Compound	Space group	Case	Functional	Remark	Result
Mg2Zn3Al	R-3m	-	PET-OMAD-S (machine-learned potential)	-	shear modulus (Hill average) 25.51 GPa; Young's modulus (Hill average) 67.90 GPa; elastic constant C11 104.4 GPa; elastic constant C12 50.77 GPa; elastic constant C13 44.64 GPa; elastic constant C33 114.2 GPa
Mg2ZnN2	I4/mmm	uniaxial [100] strain of +2%, laterally clamped	HSE06 hybrid DFT	-	calculated band gap 1.25 eV
Sc4PdNi2Cu	R-3m	+0.5% (10-10) biaxial strain	MACE-MPA-0 (machine-learned potential)	without LO-TO splitting	highest zone-center phonon 206 cm⁻¹
RbLi2Sb	R-3m	-	MACE-MPA-0+D3(BJ) (machine-learned potential)	-	volume 28.5 Å³ per atom
Tl2Ga2S3Te	P3m1	-	r2SCAN+D3(BJ)	-	hole mass (harmonic mean over directions) 0.319 m_e
WTiMo2C4	Pmm2	-	r2SCAN meta-GGA	-	calculated band gap 0.00 eV
Pd3Cu2	R-3m	at 8 GPa	r2SCAN+rVV10	-	volume 13.0 Å³ per atom
Li3Zn	P6_3/mmc	-	r2SCAN+SOC	-	density of states within about 0.2 eV of the Fermi level 0.365 states/eV per atom
NaAlS2	C2/c	-	r2SCAN meta-GGA	-	lowest optical phonon at the zone centre (negative if imaginary) 91.57 cm⁻¹
MgPbSn4Se6	P2/m	+2.4% shear strain between [001] and [010]	DFT (PBEsol)	without LO-TO splitting	highest zone-center phonon 201 cm⁻¹
ScZrRh2	Fm-3m	-	SG4	-	calculated band gap 0.00 eV
Zr2PtS6	P-3m1	-	HSE06+D3	-	calculated smallest direct gap 2.020 eV
W2Mo2S7Se	P3m1	+0.75% biaxial strain in the (0001) plane	HSE06+D3(BJ)	-	calculated smallest direct gap 1.729 eV; energy relative to the unstrained cell 1.930 meV/atom; mean in-plane stress, positive in tension 2.404 GPa
Al6As5Sb	P-4m2	pressure: 3 GPa	HSE06 hybrid DFT	-	calculated band gap 1.65 eV
Ba2CaB2Se6	C2/m	-	r2SCAN meta-GGA	-	volume 27.7 Å³ per atom
Ta2Sn	I4/mmm	-	PET-MAD-S 1.6 (machine-learned potential)	-	lowest optical phonon at the zone centre (negative if imaginary) 122.7 cm⁻¹